Simulation summary

dissociation of adsorbed SiH2OC(CF3)(CHC(CF3)(O)) into adsorbed SiHOC(CF3)(CHC(CF3)(O)) and an adsorbed H atom on the (0001) surface of Ru by rev-vdW-DF2 (remark: not checked against measurements) → reaction energy for separately adsorbed reactants and products -0.08 eV
bare (110) face of molybdenum, reaction SiMe2(nBu)(NMe2) → C8H20NSi* + H* (by C-H scission; SiMe2(nBu)(NMe2) = butyl(dimethylamino)dimethylsilane), 1.12 nm² cell by optB88-vdW//r2SCAN+rVV10 (remark: not checked against measurements) → energy change from isolated reactants to adsorbed products, surface annealed -2.29 eV
amorphous SiO2 with 4.1 OH per nm², reaction [C2F3O2]* + Ru(EtCp)2 → EtCp* + [C2F3O2]Ru(EtCp) (Ru(EtCp)2 = bis(ethylcyclopentadienyl)ruthenium) at a full inhibitor layer of CF3COOH (bound by CF3COOH + OH* → C2O2F3* + H2O; 3.4 per nm²), 1.45 nm² cell by r2SCAN+rVV10 (remark: not checked against measurements; one patch of a glass that a learned potential made; the slab has a lower form) → reaction energy before product desorption, relative to the separated reactants 1.92 eV, overall energy change of reaction from isolated reactants to isolated products 2.53 eV